Simulation summary

When Co3Pd4Ni (Pmm2) (+0.5% uniaxial strain along [010]) is calculated with HSE06, the mean density of states in a window of roughly ±0.2 eV centred on E_F is 0.384 states/eV per atom, the spin polarization ratio near the Fermi energy is -47.47 % and the max. atomic spin moment m_s is 2.438 Bohr magnetons.
When Ni3VSe4 (P-42m) (under biaxial strain of +2% in the (001) plane, other dimensions fixed) is calculated with MS0, the mean density of states in a window of roughly ±0.2 eV centred on E_F is 1.010 states/eV per atom.
When MnAl (Pm-3m) (+1.5% uniaxial strain along [111], other dimensions held) is calculated with HSE06, the mean density of states in a window of roughly ±0.2 eV centred on E_F is 0.316 states/eV per atom, the spin polarization ratio near the Fermi energy is -35.19 % and the max. atomic spin moment m_s is 3.475 Bohr magnetons. Measurements on unstrained MnAl (τ, P4/mmm) find an ordered moment of 1.94 μB (for Mn).
We ran PBEsol on LiSc2Mg2 (I4/mmm) (under biaxial strain of +1% in the (100) plane) and found that its mean density of states in a window of roughly ±0.2 eV centred on E_F is 1.045 states/eV per atom, its E_strained − E_unstrained is 0.836 meV atom⁻¹ and its mean in-plane stress σ_∥ (positive = tensile) is 0.629 GPa.
We ran LDA on Ru2Ta3 (R-3m) (constrained to the Mo3Ru2 lattice) and found that its mean density of states in a window of roughly ±0.2 eV centred on E_F is 1.213 states/eV per atom.
When GaAl4N4As (I-4m2) (+3% strain along [001], no Poisson relaxation) is calculated with HSE06, the mean density of states in a window of roughly ±0.2 eV centred on E_F is 0.084 states/eV per atom.
When PbS2 (P4/nmm) (on the lattice of NpS2) is calculated with WC, the mean density of states in a window of roughly ±0.2 eV centred on E_F is 0.546 states/eV per atom.
When Au3Ag2MgCa (C2) is calculated with r²SCAN (remark: doubtful), the mean density of states in a window of roughly ±0.2 eV centred on E_F is 0.322 states/eV per atom.
We ran PBEsol on body-centered tetragonal In and found that its mean density of states in a window of roughly ±0.2 eV centred on E_F is 0.452 states/eV per atom, its mean carrier speed at the Fermi energy is 15.01 10⁵ m/s, its C11 is 42.45 GPa, its C12 is 47.44 GPa, its C13 is 43.16 GPa and its C33 is 43.86 GPa. Experimentally, it has a C11 of 45.2 GPa (tetragonal, single crystal), a C12 of 39.5 GPa (single crystal, 293 K), a C13 of 40.5 GPa (single crystal, 293 K) and a C33 of 44.4 GPa (single crystal, 293 K).
We ran r²SCAN on FeMn3Nb4 (Pmmm) (under biaxial strain of +1.6% in the (010) plane) and found that its mean density of states in a window of roughly ±0.2 eV centred on E_F is 0.532 states/eV per atom, its spin polarization ratio near the Fermi energy is 43.12 % and its max. atomic spin moment m_s is 1.680 Bohr magnetons.
When Ga2Y6O (Fm-3m) is calculated with PBEsol, the mean density of states in a window of roughly ±0.2 eV centred on E_F is 0.790 states/eV per atom, the G_VRH is 37.28 GPa, the aggregate Young's modulus Y (VRH) is 94.56 GPa, the C11 is 114.7 GPa, the C12 is 44.70 GPa and the C44 is 38.89 GPa.
We ran r²SCAN on T′-phase CuLa2O4 and found that its mean density of states in a window of roughly ±0.2 eV centred on E_F is 0.108 states/eV per atom.
When BiIn2Ni2Au2Sb (Pm) is calculated with r²SCAN, the mean density of states in a window of roughly ±0.2 eV centred on E_F is 0.504 states/eV per atom.
We ran r²SCAN on Mn5Zr4Y (P4/mmm) and found that its mean density of states in a window of roughly ±0.2 eV centred on E_F is 1.216 states/eV per atom, its spin polarization ratio near the Fermi energy is -56.41 % and its max. atomic spin moment m_s is 3.169 Bohr magnetons.
When AgCo4Al3 (P3m1) is calculated with PBEsol, the mean density of states in a window of roughly ±0.2 eV centred on E_F is 0.874 states/eV per atom, the spin polarization ratio near the Fermi energy is -53.72 % and the max. atomic spin moment m_s is 1.761 Bohr magnetons.
When epsilon-Fe is calculated with AM05, the mean density of states in a window of roughly ±0.2 eV centred on E_F is 1.179 states/eV per atom and the mean carrier speed at the Fermi energy is 3.671 10⁵ m/s.